Relaxed structures from a DFT study of Te on Si's site next to interstitial C in Si (Fd-3m)

They can include metastable forms and reference structures, such as a clean host or a free molecule. Learned potentials proposed many of the starting structures, and made any amorphous part.

A periodic cell (CSi215Te, charge +1, net moment 1 μB), relaxed in HSE06:
217
Lattice="16.3327 0 0 0 0 16.3327 0 -16.3327 0" pbc="T T T"
Si 0.704 -4.725 0.577
Si 3.39 -2.046 0.601
Si 6.151 -15.631 0.712
Si 11.556 -15.646 0.685
Si 8.85 -12.919 0.684
Si 14.291 -12.91 0.685
Si 0.685 -10.199 0.69
Si 6.131 -10.194 0.687
Si 11.569 -10.2 0.679
Si 3.41 -7.482 0.671
Si 8.844 -7.483 0.685
Si 14.294 -7.484 0.676
Si 6.126 -4.769 0.675
Si 11.56 -4.773 0.695
Si 8.882 -2.034 0.726
Si 0.76 -15.537 0.802
Si 3.427 -12.859 0.752
Si 14.187 -2.114 0.786
Si 10.203 -14.281 2.049
Si 7.487 -11.561 2.045
Si 12.923 -11.559 2.046
Si 4.762 -8.837 2.045
Si 10.205 -8.845 2.041
Si 15.652 -8.839 2.041
Si 2.042 -6.088 1.993
Si 7.478 -6.125 2.045
Si 12.934 -6.13 2.04
Si 4.743 -3.398 2.006
Si 15.689 -3.425 2.03
Si 2.071 -0.709 2.042
Si 4.777 -14.276 2.064
Si 15.618 -14.259 2.085
Si 2.04 -11.528 2.085
Si 10.22 -3.406 2.07
Si 7.5 -0.673 2.064
Si 12.899 -0.65 2.08
Si 3.415 -15.655 3.407
Si 14.288 -15.652 3.435
Si 8.855 -15.644 3.42
Si 0.69 -12.924 3.422
Si 6.134 -12.915 3.42
Si 11.568 -12.925 3.407
Si 3.409 -10.178 3.429
Si 8.846 -10.203 3.406
Si 14.292 -10.205 3.4
Si 0.687 -7.459 3.372
Si 6.12 -7.482 3.409
Si 11.566 -7.487 3.4
Si 3.399 -4.756 3.385
Si 8.834 -4.766 3.407
Si 14.301 -4.771 3.394
Si 0.683 -2.043 3.403
Si 6.11 -2.044 3.385
Si 11.567 -2.047 3.427
Si 2.042 -14.306 4.77
Si 7.49 -14.284 4.775
Si 12.919 -14.286 4.777
Si 4.764 -11.559 4.773
Si 10.204 -11.567 4.767
Si 15.644 -11.573 4.76
Si 12.924 -8.851 4.758
Si 2.038 -8.813 4.759
Si 7.479 -8.847 4.765
Si 4.753 -6.118 4.76
Si 10.195 -6.132 4.756
Si 15.658 -6.13 4.757
Si 2.043 -3.408 4.762
Si 7.463 -3.404 4.76
Si 12.937 -3.41 4.757
Si 4.768 -0.689 4.767
Si 10.211 -0.677 4.776
Si 15.655 -0.691 4.775
Si 0.685 -15.667 6.139
Si 6.127 -15.654 6.123
Si 11.569 -15.652 6.14
Si 3.407 -12.935 6.119
Si 8.847 -12.925 6.135
Si 14.289 -12.933 6.129
Si 0.682 -10.211 6.092
Si 6.122 -10.201 6.136
Si 11.565 -10.21 6.125
Si 3.394 -7.469 6.134
Si 8.837 -7.488 6.124
Si 14.288 -7.493 6.111
Si 0.677 -4.768 6.122
Si 6.105 -4.761 6.133
Si 11.559 -4.772 6.103
Si 14.279 -2.051 6.121
Si 3.401 -2.047 6.127
Si 8.84 -2.045 6.109
Si 15.642 -8.882 7.449
Si 4.762 -14.298 7.483
Si 10.203 -14.292 7.494
Si 15.655 -14.294 7.485
Si 2.045 -11.56 7.461
Si 7.479 -11.569 7.492
Si 12.922 -11.577 7.484
Si 10.194 -8.854 7.481
Si 4.761 -8.832 7.49
Si 2.031 -6.119 7.501
Si 7.479 -6.122 7.483
Si 12.905 -6.142 7.46
Si 4.741 -3.407 7.506
Si 10.204 -3.406 7.463
Si 15.621 -3.425 7.468
Si 2.039 -0.707 7.502
Si 7.496 -0.682 7.472
Si 12.938 -0.68 7.492
Si 3.398 -15.655 8.844
Si 0.685 -12.914 8.822
Si 6.123 -12.939 8.849
Si 3.406 -10.213 8.835
Si 14.281 -10.219 8.839
Si 0.668 -7.544 8.803
Si 11.556 -7.5 8.838
Si 8.855 -4.767 8.833
Si 14.258 -4.797 8.824
Si 0.637 -2.073 8.829
Si 6.151 -2.054 8.823
Si 11.56 -2.046 8.828
Si 8.842 -15.655 8.85
Si 14.305 -15.654 8.857
Si 11.565 -12.934 8.85
Si 8.837 -10.21 8.851
Si 6.118 -7.469 8.856
Si 3.371 -4.753 8.89
Si 15.495 -6.33 10.116
Si 2.053 -14.257 10.183
Si 7.489 -14.289 10.217
Si 12.935 -14.292 10.206
Si 4.769 -11.567 10.201
Si 10.186 -11.588 10.207
Si 15.656 -11.569 10.195
Si 2.04 -8.863 10.192
Si 12.869 -8.908 10.197
Si 7.482 -8.838 10.208
Si 4.757 -6.109 10.227
Si 10.208 -6.13 10.198
Si 1.747 -3.628 10.198
Si 7.507 -3.402 10.197
Si 12.911 -3.415 10.182
Si 4.828 -0.658 10.157
Si 10.209 -0.686 10.199
Si 15.672 -0.685 10.214
Si 0.717 -15.619 11.544
Si 0.461 -5.046 11.478
Si 14.282 -2.057 11.53
Si 6.137 -15.642 11.58
Si 11.565 -15.649 11.558
Si 3.41 -12.918 11.569
Si 8.842 -12.936 11.574
Si 14.289 -12.919 11.561
Si 0.679 -10.212 11.562
Si 6.129 -10.208 11.564
Si 11.533 -10.243 11.571
Si 14.199 -7.582 11.574
Si 3.4 -7.504 11.555
Si 8.851 -7.484 11.566
Si 11.565 -4.767 11.561
Si 6.151 -4.747 11.566
Si 8.854 -2.039 11.569
C 2.264 -2.828 11.752
Si 3.718 -1.749 11.869
Si 15.599 -3.514 12.807
Si 4.784 -14.255 12.94
Si 10.214 -14.29 12.931
Si 15.685 -14.263 12.907
Si 2.049 -11.559 12.928
Si 7.498 -11.556 12.93
Si 12.931 -11.566 12.93
Si 4.769 -8.852 12.924
Si 15.647 -8.859 12.924
Si 10.209 -8.845 12.928
Si 2.026 -6.146 12.889
Si 7.498 -6.121 12.93
Si 12.919 -6.13 12.924
Si 10.209 -3.407 12.927
Si 7.507 -0.672 12.937
Si 12.917 -0.708 12.903
Si 4.927 -3.382 13.042
Si 2.17 -0.406 13.005
Si 1.318 -2.544 13.367
Si 14.202 -15.555 14.203
Si 3.488 -4.829 14.242
Si 8.857 -15.641 14.297
Si 0.684 -12.902 14.303
Si 6.145 -12.905 14.298
Si 11.567 -12.921 14.286
Si 3.409 -10.203 14.294
Si 8.861 -10.207 14.292
Si 14.289 -10.206 14.294
Si 0.69 -7.498 14.279
Si 6.156 -7.512 14.278
Si 11.567 -7.485 14.292
Si 8.855 -4.761 14.3
Si 14.295 -4.775 14.292
Si 11.56 -2.04 14.294
Si 3.467 -15.503 14.439
Si 6.233 -2.019 14.385
Si 2.106 -3.425 15.481
Si 4.806 -6.168 15.636
Si 15.658 -6.139 15.635
Si 12.908 -3.424 15.639
Te 15.766 -0.783 15.557
Si 7.495 -14.28 15.657
Si 12.911 -14.265 15.677
Si 2.061 -14.178 15.727
Si 4.775 -11.551 15.66
Si 10.213 -11.565 15.654
Si 15.652 -11.552 15.66
Si 7.504 -8.856 15.653
Si 2.044 -8.849 15.653
Si 12.931 -8.842 15.65
Si 10.207 -6.13 15.655
Si 7.547 -3.405 15.717
Si 4.808 -0.653 15.682
Si 10.207 -0.679 15.659

A periodic cell (CSi215Te, charge +2), relaxed in HSE06:
217
Lattice="16.3327 0 0 0 0 16.3327 0 -16.3327 0" pbc="T T T"
Si 6.122 -15.654 0.683
Si 0.677 -15.643 0.681
Si 11.552 -15.643 0.668
Si 3.403 -12.937 0.684
Si 8.837 -12.923 0.678
Si 14.285 -12.915 0.673
Si 0.683 -10.195 0.652
Si 6.117 -10.201 0.684
Si 11.563 -10.202 0.68
Si 8.84 -7.486 0.684
Si 14.293 -7.486 0.675
Si 3.395 -7.435 0.725
Si 0.688 -4.754 0.7
Si 6.099 -4.755 0.707
Si 11.57 -4.769 0.669
Si 3.403 -2.039 0.691
Si 8.838 -2.046 0.677
Si 14.285 -2.037 0.682
Si 10.204 -14.279 2.033
Si 15.642 -14.277 2.028
Si 7.477 -11.566 2.04
Si 12.927 -11.558 2.039
Si 2.044 -11.547 2.014
Si 15.657 -8.856 2.017
Si 4.762 -8.83 2.044
Si 10.199 -8.847 2.042
Si 7.48 -6.12 2.043
Si 12.922 -6.131 2.028
Si 10.211 -3.405 2.024
Si 15.635 -3.405 2.038
Si 2.032 -0.679 2.037
Si 7.501 -0.672 2.034
Si 12.908 -0.672 2.02
Si 4.761 -14.302 2.052
Si 2.05 -6.048 2.126
Si 4.741 -3.389 2.087
Si 3.374 -15.656 3.41
Si 8.857 -15.647 3.395
Si 14.244 -15.619 3.369
Si 0.672 -12.893 3.363
Si 6.124 -12.934 3.402
Si 11.552 -12.911 3.393
Si 3.406 -10.205 3.391
Si 8.831 -10.2 3.401
Si 14.29 -10.197 3.394
Si 0.687 -7.512 3.374
Si 6.113 -7.464 3.409
Si 11.569 -7.491 3.396
Si 8.867 -4.772 3.388
Si 14.276 -4.776 3.391
Si 6.17 -2.052 3.391
Si 0.625 -1.999 3.381
Si 11.564 -2.042 3.384
Si 3.369 -4.63 3.569
Si 2.035 -14.233 4.723
Si 15.585 -6.231 4.699
Si 12.915 -3.408 4.745
Si 4.832 -0.648 4.726
Si 15.587 -0.644 4.719
Si 7.503 -14.284 4.753
Si 12.907 -14.269 4.753
Si 4.767 -11.564 4.752
Si 10.19 -11.564 4.76
Si 15.652 -11.554 4.751
Si 2.048 -8.852 4.754
Si 12.909 -8.866 4.76
Si 7.477 -8.836 4.764
Si 4.763 -6.101 4.793
Si 10.217 -6.132 4.759
Si 7.531 -3.408 4.759
Si 10.214 -0.681 4.751
Si 1.792 -3.297 4.937
Si 0.567 -15.522 6.013
Si 6.169 -15.64 6.136
Si 11.559 -15.64 6.111
Si 3.406 -12.918 6.114
Si 8.847 -12.928 6.126
Si 14.255 -12.888 6.103
Si 0.683 -10.205 6.118
Si 6.127 -10.21 6.119
Si 11.556 -10.219 6.12
Si 3.412 -7.5 6.121
Si 8.884 -7.518 6.118
Si 14.258 -7.523 6.131
Si 0.563 -4.919 6.078
Si 6.253 -4.844 6.111
Si 11.572 -4.769 6.121
Si 8.875 -2.044 6.124
Si 14.273 -2.036 6.092
Si 3.92 -2.137 6.27
C 2.16 -2.304 6.555
Si 1.88 -0.535 7.329
Si 15.567 -3.502 7.395
Si 4.78 -14.28 7.46
Si 10.211 -14.285 7.486
Si 15.623 -14.215 7.469
Si 2.048 -11.561 7.478
Si 7.487 -11.569 7.481
Si 12.921 -11.55 7.489
Si 4.771 -8.858 7.485
Si 10.222 -8.865 7.492
Si 15.657 -8.85 7.482
Si 7.558 -6.184 7.508
Si 2.047 -6.14 7.465
Si 12.921 -6.132 7.488
Si 10.219 -3.414 7.49
Si 7.529 -0.681 7.488
Si 12.902 -0.699 7.464
Si 5.051 -3.562 7.642
Si 1.181 -2.521 8.18
Si 3.436 -15.717 8.75
Si 14.176 -15.546 8.764
Si 0.685 -12.914 8.843
Si 6.129 -12.928 8.843
Si 11.561 -12.913 8.843
Si 3.407 -10.209 8.849
Si 8.853 -10.22 8.847
Si 14.299 -10.206 8.847
Si 0.691 -7.491 8.842
Si 6.161 -7.529 8.845
Si 3.486 -4.856 8.846
Si 8.862 -15.641 8.855
Si 11.574 -7.498 8.853
Si 8.878 -4.78 8.864
Si 14.274 -4.78 8.871
Si 6.26 -2.04 8.926
Si 11.557 -2.04 8.858
Si 2.07 -14.318 10.136
Si 2.134 -3.447 10.135
Si 7.487 -14.287 10.205
Si 12.896 -14.257 10.241
Si 4.767 -11.572 10.205
Si 10.205 -11.568 10.214
Si 15.661 -11.56 10.213
Si 7.501 -8.875 10.219
Si 2.048 -8.849 10.21
Si 12.94 -8.85 10.212
Si 4.816 -6.193 10.223
Si 10.218 -6.148 10.225
Si 15.657 -6.138 10.201
Si 12.892 -3.427 10.214
Te 15.697 -0.782 10.161
Si 4.787 -0.7 10.18
Si 10.204 -0.681 10.221
Si 7.559 -3.43 10.274
Si 0.694 -4.746 11.507
Si 3.414 -2.045 11.529
Si 6.122 -15.651 11.555
Si 11.548 -15.646 11.58
Si 3.407 -12.946 11.551
Si 8.84 -12.926 11.571
Si 14.292 -12.909 11.571
Si 0.686 -10.202 11.574
Si 6.121 -10.215 11.578
Si 11.568 -10.204 11.568
Si 3.41 -7.5 11.58
Si 8.842 -7.496 11.58
Si 14.298 -7.488 11.574
Si 6.133 -4.779 11.578
Si 11.556 -4.783 11.601
Si 8.879 -2.042 11.615
Si 0.766 -15.55 11.666
Si 14.15 -2.128 11.715
Si 4.766 -14.296 12.924
Si 10.192 -14.282 12.939
Si 2.046 -11.571 12.923
Si 7.483 -11.57 12.937
Si 12.924 -11.559 12.934
Si 4.764 -8.855 12.946
Si 10.209 -8.849 12.935
Si 15.659 -8.841 12.936
Si 2.047 -6.102 12.906
Si 7.483 -6.135 12.946
Si 12.941 -6.132 12.942
Si 4.76 -3.406 12.918
Si 15.682 -3.425 12.94
Si 2.068 -0.706 12.936
Si 7.476 -0.681 12.928
Si 15.631 -14.257 12.959
Si 10.214 -3.411 12.97
Si 12.877 -0.647 12.99
Si 3.413 -15.652 14.295
Si 8.829 -15.649 14.29
Si 14.293 -15.646 14.313
Si 0.689 -12.915 14.3
Si 6.119 -12.929 14.291
Si 11.563 -12.923 14.29
Si 3.401 -10.205 14.307
Si 8.844 -10.207 14.294
Si 14.29 -10.199 14.289
Si 0.689 -7.465 14.279
Si 6.118 -7.488 14.307
Si 11.567 -7.487 14.295
Si 3.401 -4.758 14.287
Si 8.831 -4.769 14.311
Si 14.304 -4.774 14.303
Si 0.684 -2.04 14.3
Si 6.116 -2.044 14.286
Si 11.553 -2.047 14.333
Si 15.649 -11.559 15.645
Si 2.042 -14.292 15.65
Si 7.476 -14.287 15.655
Si 12.922 -14.278 15.653
Si 4.762 -11.572 15.659
Si 10.204 -11.565 15.654
Si 2.048 -8.807 15.66
Si 7.483 -8.849 15.657
Si 12.927 -8.845 15.653
Si 4.757 -6.115 15.662
Si 10.202 -6.13 15.654
Si 15.67 -6.126 15.666
Si 2.047 -3.403 15.66
Si 7.462 -3.403 15.664
Si 12.941 -3.405 15.657
Si 4.765 -0.686 15.657
Si 10.183 -0.674 15.658
Si 15.654 -0.681 15.66

A periodic cell (CSi215Te, charge +2), relaxed in HSE06:
217
Lattice="16.3327 0 0 0 0 16.3327 0 -16.3327 0" pbc="T T T"
Si 0.695 -4.748 0.616
Si 3.415 -2.047 0.638
Si 6.123 -15.653 0.663
Si 11.549 -15.648 0.688
Si 3.408 -12.948 0.66
Si 8.841 -12.928 0.679
Si 14.294 -12.911 0.68
Si 0.687 -10.204 0.683
Si 6.123 -10.217 0.686
Si 11.569 -10.206 0.676
Si 3.411 -7.502 0.688
Si 8.843 -7.498 0.688
Si 14.299 -7.491 0.683
Si 6.135 -4.781 0.686
Si 11.557 -4.786 0.709
Si 8.881 -2.045 0.723
Si 0.767 -15.552 0.774
Si 14.151 -2.131 0.824
Si 4.767 -14.298 2.032
Si 10.193 -14.284 2.047
Si 2.047 -11.574 2.032
Si 7.484 -11.572 2.045
Si 12.925 -11.561 2.042
Si 10.21 -8.852 2.044
Si 15.66 -8.844 2.044
Si 2.048 -6.104 2.014
Si 4.761 -3.409 2.026
Si 15.683 -3.427 2.048
Si 2.07 -0.708 2.045
Si 7.477 -0.684 2.037
Si 15.633 -14.259 2.067
Si 4.766 -8.858 2.054
Si 7.484 -6.138 2.054
Si 12.942 -6.135 2.051
Si 10.215 -3.413 2.078
Si 12.879 -0.649 2.098
Si 3.414 -15.654 3.404
Si 8.83 -15.651 3.399
Si 14.294 -15.649 3.421
Si 0.69 -12.918 3.409
Si 6.12 -12.931 3.4
Si 11.564 -12.925 3.398
Si 3.403 -10.208 3.415
Si 8.845 -10.209 3.403
Si 14.291 -10.202 3.397
Si 0.69 -7.467 3.387
Si 6.119 -7.49 3.416
Si 11.568 -7.49 3.403
Si 3.403 -4.76 3.396
Si 8.832 -4.772 3.42
Si 14.305 -4.776 3.411
Si 0.685 -2.043 3.408
Si 6.117 -2.046 3.394
Si 11.554 -2.05 3.441
Si 2.043 -14.295 4.759
Si 7.477 -14.29 4.764
Si 12.923 -14.28 4.762
Si 4.763 -11.574 4.768
Si 10.205 -11.567 4.763
Si 15.65 -11.561 4.753
Si 7.485 -8.851 4.766
Si 2.049 -8.81 4.768
Si 12.929 -8.848 4.761
Si 4.758 -6.117 4.771
Si 10.203 -6.132 4.763
Si 15.671 -6.128 4.774
Si 2.049 -3.405 4.769
Si 7.463 -3.405 4.773
Si 12.942 -3.407 4.765
Si 4.766 -0.689 4.766
Si 10.184 -0.676 4.766
Si 15.656 -0.684 4.769
Si 6.123 -15.657 6.124
Si 0.678 -15.645 6.122
Si 11.553 -15.645 6.109
Si 3.404 -12.94 6.125
Si 8.839 -12.925 6.119
Si 14.286 -12.917 6.114
Si 0.685 -10.197 6.093
Si 6.118 -10.204 6.125
Si 11.565 -10.205 6.121
Si 8.841 -7.488 6.125
Si 14.294 -7.489 6.116
Si 0.689 -4.756 6.141
Si 6.101 -4.758 6.148
Si 11.571 -4.772 6.11
Si 3.404 -2.042 6.133
Si 8.839 -2.049 6.119
Si 14.286 -2.04 6.123
Si 3.396 -7.438 6.165
Si 4.762 -14.305 7.493
Si 10.205 -14.282 7.474
Si 15.643 -14.279 7.47
Si 7.478 -11.568 7.482
Si 12.928 -11.561 7.48
Si 2.045 -11.55 7.455
Si 15.658 -8.859 7.458
Si 4.763 -8.832 7.486
Si 10.201 -8.849 7.483
Si 7.481 -6.122 7.484
Si 12.923 -6.134 7.469
Si 4.742 -3.392 7.528
Si 10.212 -3.408 7.466
Si 15.636 -3.408 7.479
Si 2.033 -0.682 7.478
Si 7.502 -0.675 7.475
Si 12.91 -0.674 7.461
Si 2.052 -6.051 7.567
Si 8.858 -15.649 8.836
Si 14.245 -15.621 8.81
Si 0.673 -12.896 8.804
Si 6.125 -12.936 8.843
Si 11.553 -12.913 8.835
Si 3.407 -10.208 8.832
Si 8.832 -10.203 8.842
Si 14.292 -10.2 8.835
Si 0.689 -7.514 8.816
Si 6.114 -7.467 8.85
Si 11.57 -7.494 8.837
Si 8.868 -4.775 8.829
Si 14.277 -4.778 8.832
Si 6.171 -2.054 8.832
Si 0.626 -2.002 8.822
Si 11.565 -2.044 8.825
Si 3.376 -15.658 8.852
Si 3.371 -4.633 9.01
Si 15.587 -6.234 10.14
Si 7.504 -14.287 10.194
Si 12.908 -14.271 10.194
Si 2.036 -14.235 10.165
Si 4.768 -11.566 10.194
Si 10.191 -11.566 10.201
Si 15.653 -11.556 10.193
Si 2.049 -8.854 10.195
Si 12.91 -8.868 10.201
Si 7.478 -8.838 10.205
Si 4.764 -6.104 10.234
Si 10.218 -6.135 10.2
Si 7.532 -3.411 10.2
Si 12.916 -3.41 10.186
Si 4.833 -0.651 10.167
Si 10.215 -0.683 10.192
Si 15.588 -0.646 10.16
Si 1.794 -3.3 10.378
Si 0.568 -15.525 11.454
Si 14.256 -12.891 11.544
Si 0.564 -4.921 11.52
Si 14.275 -2.039 11.533
Si 6.17 -15.643 11.577
Si 11.56 -15.643 11.552
Si 3.407 -12.921 11.555
Si 8.849 -12.931 11.567
Si 0.685 -10.207 11.559
Si 6.128 -10.213 11.56
Si 11.557 -10.222 11.561
Si 3.413 -7.502 11.562
Si 8.885 -7.52 11.56
Si 14.259 -7.525 11.572
Si 6.254 -4.846 11.552
Si 11.573 -4.771 11.562
Si 8.876 -2.047 11.566
Si 3.921 -2.138 11.712
C 2.161 -2.308 11.996
Si 15.568 -3.505 12.836
Si 1.882 -0.538 12.77
Si 4.781 -14.283 12.901
Si 10.213 -14.287 12.928
Si 15.625 -14.218 12.911
Si 2.049 -11.563 12.919
Si 7.488 -11.571 12.922
Si 12.922 -11.552 12.93
Si 4.773 -8.86 12.926
Si 10.223 -8.868 12.933
Si 15.658 -8.853 12.923
Si 7.559 -6.186 12.949
Si 2.048 -6.142 12.906
Si 12.922 -6.134 12.929
Si 10.22 -3.416 12.931
Si 7.53 -0.683 12.929
Si 12.903 -0.702 12.905
Si 5.051 -3.564 13.084
Si 1.182 -2.524 13.622
Si 3.438 -15.72 14.191
Si 14.177 -15.548 14.205
Si 8.863 -15.644 14.296
Si 0.686 -12.917 14.284
Si 6.13 -12.93 14.284
Si 11.562 -12.916 14.284
Si 3.408 -10.212 14.29
Si 8.854 -10.222 14.288
Si 14.3 -10.208 14.289
Si 0.692 -7.494 14.283
Si 6.162 -7.531 14.286
Si 11.575 -7.501 14.294
Si 3.487 -4.858 14.287
Si 8.88 -4.783 14.305
Si 14.275 -4.782 14.312
Si 11.559 -2.043 14.299
Si 6.261 -2.043 14.368
Si 2.072 -14.321 15.577
Si 7.488 -14.29 15.646
Si 4.768 -11.574 15.646
Si 15.658 -6.141 15.642
Si 2.135 -3.449 15.576
Te 15.698 -0.785 15.602
Si 4.788 -0.703 15.621
Si 12.898 -14.259 15.682
Si 10.207 -11.57 15.655
Si 15.662 -11.562 15.655
Si 2.049 -8.851 15.651
Si 7.502 -8.877 15.66
Si 12.941 -8.852 15.653
Si 4.817 -6.195 15.664
Si 10.219 -6.15 15.666
Si 7.561 -3.433 15.715
Si 12.893 -3.43 15.655
Si 10.205 -0.684 15.662

A periodic cell (CSi215Te), relaxed in HSE06:
217
Lattice="16.3327 0 0 0 0 16.3327 0 -16.3327 0" pbc="T T T"
Si 0.721 -4.728 0.58
Si 3.388 -2.058 0.597
Si 6.152 -15.636 0.713
Si 11.56 -15.648 0.682
Si 8.852 -12.921 0.684
Si 14.294 -12.912 0.682
Si 0.688 -10.197 0.688
Si 6.133 -10.192 0.688
Si 11.571 -10.201 0.679
Si 3.412 -7.475 0.665
Si 8.844 -7.481 0.685
Si 14.3 -7.484 0.674
Si 6.122 -4.768 0.672
Si 11.562 -4.772 0.693
Si 8.882 -2.036 0.724
Si 0.763 -15.543 0.798
Si 3.429 -12.851 0.761
Si 14.198 -2.115 0.779
Si 10.207 -14.283 2.049
Si 7.488 -11.562 2.045
Si 12.925 -11.562 2.045
Si 4.762 -8.832 2.042
Si 10.206 -8.845 2.04
Si 15.654 -8.841 2.041
Si 2.041 -6.095 1.998
Si 7.475 -6.123 2.042
Si 12.936 -6.131 2.038
Si 4.746 -3.394 2.007
Si 15.695 -3.431 2.026
Si 2.078 -0.712 2.039
Si 4.779 -14.277 2.066
Si 15.621 -14.263 2.08
Si 2.042 -11.521 2.089
Si 10.219 -3.407 2.068
Si 7.504 -0.674 2.066
Si 12.904 -0.654 2.075
Si 3.417 -15.656 3.407
Si 14.29 -15.653 3.433
Si 8.858 -15.646 3.422
Si 0.691 -12.923 3.418
Si 6.136 -12.917 3.421
Si 11.57 -12.927 3.408
Si 3.41 -10.173 3.429
Si 8.847 -10.204 3.407
Si 14.294 -10.207 3.4
Si 0.69 -7.467 3.376
Si 6.12 -7.48 3.409
Si 11.568 -7.488 3.399
Si 3.401 -4.757 3.383
Si 8.832 -4.766 3.406
Si 14.302 -4.772 3.392
Si 0.685 -2.043 3.4
Si 6.115 -2.047 3.387
Si 11.566 -2.048 3.422
Si 2.043 -14.305 4.767
Si 7.491 -14.287 4.777
Si 12.921 -14.289 4.777
Si 4.765 -11.557 4.772
Si 10.205 -11.569 4.767
Si 15.646 -11.577 4.762
Si 12.925 -8.853 4.758
Si 2.038 -8.819 4.764
Si 7.479 -8.848 4.765
Si 4.753 -6.117 4.762
Si 10.194 -6.133 4.753
Si 15.658 -6.134 4.754
Si 2.044 -3.41 4.761
Si 7.465 -3.405 4.763
Si 12.933 -3.412 4.75
Si 4.77 -0.692 4.767
Si 10.213 -0.679 4.779
Si 15.656 -0.692 4.773
Si 0.688 -15.666 6.135
Si 6.127 -15.656 6.125
Si 11.573 -15.656 6.144
Si 3.407 -12.934 6.118
Si 8.849 -12.928 6.137
Si 14.292 -12.937 6.131
Si 0.682 -10.215 6.096
Si 6.122 -10.202 6.137
Si 11.567 -10.212 6.126
Si 3.392 -7.472 6.133
Si 8.837 -7.488 6.124
Si 14.289 -7.494 6.111
Si 0.677 -4.772 6.117
Si 6.104 -4.76 6.136
Si 11.557 -4.773 6.1
Si 14.273 -2.054 6.112
Si 3.403 -2.049 6.127
Si 8.839 -2.045 6.114
Si 4.759 -14.299 7.483
Si 10.204 -14.296 7.497
Si 15.657 -14.299 7.488
Si 2.046 -11.563 7.466
Si 7.479 -11.572 7.494
Si 12.923 -11.581 7.485
Si 10.194 -8.856 7.482
Si 15.643 -8.883 7.452
Si 4.762 -8.832 7.491
Si 2.032 -6.123 7.496
Si 7.479 -6.122 7.484
Si 12.904 -6.142 7.458
Si 4.735 -3.414 7.512
Si 10.204 -3.407 7.464
Si 15.616 -3.426 7.452
Si 2.037 -0.708 7.495
Si 7.489 -0.687 7.48
Si 12.944 -0.682 7.495
Si 3.397 -15.658 8.842
Si 0.687 -12.919 8.826
Si 3.405 -10.211 8.838
Si 14.282 -10.221 8.84
Si 0.664 -7.539 8.805
Si 11.555 -7.501 8.838
Si 8.853 -4.764 8.836
Si 14.258 -4.797 8.817
Si 0.649 -2.097 8.807
Si 6.134 -2.05 8.835
Si 11.561 -2.047 8.827
Si 8.839 -15.657 8.853
Si 14.324 -15.67 8.867
Si 6.121 -12.941 8.851
Si 11.57 -12.942 8.853
Si 8.84 -10.214 8.852
Si 6.12 -7.471 8.859
Si 3.364 -4.765 8.891
Si 15.488 -6.326 10.119
Si 2.052 -14.265 10.188
Si 7.483 -14.294 10.223
Si 12.945 -14.301 10.205
Si 4.768 -11.567 10.204
Si 10.189 -11.595 10.207
Si 15.657 -11.57 10.196
Si 2.04 -8.856 10.195
Si 12.867 -8.912 10.198
Si 7.486 -8.841 10.209
Si 4.761 -6.111 10.227
Si 10.207 -6.129 10.199
Si 1.752 -3.631 10.198
Si 7.501 -3.402 10.199
Si 12.914 -3.414 10.179
Si 4.804 -0.661 10.177
Si 10.209 -0.687 10.201
Si 15.704 -0.708 10.216
Si 0.461 -5.039 11.47
Si 14.291 -2.063 11.525
Si 11.569 -15.652 11.559
Si 0.739 -15.641 11.557
Si 6.128 -15.647 11.584
Si 3.41 -12.922 11.571
Si 8.841 -12.939 11.575
Si 14.296 -12.925 11.563
Si 0.68 -10.211 11.563
Si 6.129 -10.207 11.566
Si 11.533 -10.249 11.571
Si 14.196 -7.585 11.572
Si 3.399 -7.496 11.56
Si 8.854 -7.486 11.569
Si 11.567 -4.767 11.561
Si 6.149 -4.748 11.572
Si 8.851 -2.039 11.569
C 2.176 -2.781 11.711
Si 3.66 -1.766 11.861
Si 15.601 -3.51 12.81
Si 4.787 -14.251 12.949
Si 10.216 -14.291 12.931
Si 15.697 -14.273 12.902
Si 2.05 -11.559 12.929
Si 7.501 -11.553 12.932
Si 12.937 -11.569 12.929
Si 15.651 -8.854 12.925
Si 4.768 -8.847 12.924
Si 10.213 -8.848 12.928
Si 2.025 -6.122 12.882
Si 7.497 -6.123 12.928
Si 12.921 -6.131 12.926
Si 10.209 -3.407 12.926
Si 7.504 -0.673 12.94
Si 12.925 -0.711 12.898
Si 4.918 -3.356 13.012
Si 2.197 -0.395 13.036
Si 1.313 -2.516 13.306
Si 14.214 -15.562 14.203
Si 3.471 -4.786 14.234
Si 8.858 -15.643 14.296
Si 0.686 -12.904 14.303
Si 6.149 -12.902 14.3
Si 11.57 -12.922 14.286
Si 3.41 -10.201 14.294
Si 8.861 -10.202 14.293
Si 14.292 -10.204 14.292
Si 0.699 -7.488 14.272
Si 6.148 -7.502 14.282
Si 11.567 -7.485 14.292
Si 8.852 -4.76 14.3
Si 14.299 -4.777 14.291
Si 11.565 -2.041 14.291
Si 6.226 -2.022 14.382
Si 3.475 -15.48 14.463
Si 2.067 -3.391 15.474
Te 15.786 -0.798 15.542
Si 12.933 -8.841 15.65
Si 4.788 -6.143 15.622
Si 15.666 -6.136 15.638
Si 12.912 -3.427 15.637
Si 7.495 -14.282 15.658
Si 12.916 -14.269 15.672
Si 2.064 -14.163 15.74
Si 10.214 -11.565 15.654
Si 15.654 -11.552 15.658
Si 4.776 -11.549 15.662
Si 2.045 -8.843 15.651
Si 7.501 -8.849 15.652
Si 10.206 -6.128 15.654
Si 7.543 -3.401 15.716
Si 4.806 -0.654 15.686
Si 10.209 -0.681 15.657
